Calculated properties

Bi2Si3S9 in P63/m / r²SCAN+D3(BJ) / volume: 25.8 A^3/atom
Sr₄MgS₅ in I4/mmm / HSE06 / E_form: -2.07 eV/atom
HfZr₂PdNi₃As₄ in Pm / HSE06 (remark: doubtful: it includes the strain energy of another functional's geometry) / E_form: -0.96 eV/atom
ordered AlP₀.₂₅As₀.₂₅Sb₀.₅ in I4̄2m / PET-OMat-S (machine-learned potential) / stiffness matrix element C44: 42.51 GPa / ν_VRH: 0.270 / Vickers hardness H_V from an empirical formula: 4.865 GPa / longitudinal wave velocity of the polycrystalline aggregate: 5.280 km s⁻¹ / transverse elastic wave velocity in the polycrystal: 2.966 km s⁻¹ / Debye temperature Θ_D from the average sound velocity: 332.0 K
C₁₀H₁₀Br₄N₂Zn in P2₁/c / HSE06+D3(BJ) / electron effective mass m*: 4.08 m0
PdNiGe₂ in P2₁/m, -3.6% [001] uniaxial strain / HSE06 / theoretical bandgap: 0.00 eV
C₄₄H₃₄N₂S₆ in P1̄ / SCC-DFTB+LJ (tight binding) / electron effective mass m*: 0.50 m0
MgGe₆ in Cmcm / PET-OMat-S (machine-learned potential) / lowest ω_opt(Γ) (< 0 if imaginary): 26.54 cm^-1
N in Immm, at 1.5 GPa / TASK / photon energy at which the absorption coefficient reaches 10 μm⁻¹: 9.069 eV / 589 nm reflectivity: 2.866 % / RI at 589 nm: 1.408 / imaginary part of the refractive index at 589 nm: 0.000 / RI at 193 nm: 1.516 / imaginary part of the refractive index at 193 nm: 0.000; vs measured: N2 (solid) at ambient pressure: refractive index = 1.22 (at 488 nm, 60 K)
ordered Rb₀.₅Na₀.₅TaO₃ in Amm2, at the lattice parameters of KNaTa₂O₆ / r²SCAN+rVV10 (remark: doubtful) / directionally averaged hole effective mass (harmonic mean): 1.459 m0
Sc₅RhPd₄ in P4/mmm / r2SCAN / lattice parameter a: 3.281 angstrom / unit-cell edge length c: 16.42 angstrom / calculated density: 7.080 g/cc / average nearest-neighbour interatomic distance: 2.836 angstrom / minimum first-shell distance around Rh: 2.810 angstrom / maximum first-shell Rh–neighbour separation r_max: 2.810 angstrom
WPt₂Cd in P4/mmm / PBEsol / volume: 15.9 A^3/atom
AuPd₂AgSn₂ in P3m1 / PET-OMat-S (machine-learned potential) / E_form: -0.25 eV/atom
Au₃NbSeTe₃ in R3m / r2SCAN / stiffness matrix element C13: 20.21 GPa / stiffness matrix element C33: 55.38 GPa / stiffness matrix element C44: 19.01 GPa / ν_VRH: 0.266 / longitudinal wave velocity of the polycrystalline aggregate: 2.650 km s⁻¹ / transverse elastic wave velocity in the polycrystal: 1.496 km s⁻¹
ordered ZrRhSb₀.₂₅As₀.₇₅ in P4̄3m, -0.75% [001] uniaxial strain / r2SCAN (remark: doubtful) / electron effective mass m*: 0.35 m0
CaCdAl₄Ge₂ in R3̄m, at the lattice parameters of CaCuAl₄Ge₂ / PBEsol / density of states within about 0.2 eV of the Fermi energy: 0.218 states/eV per atom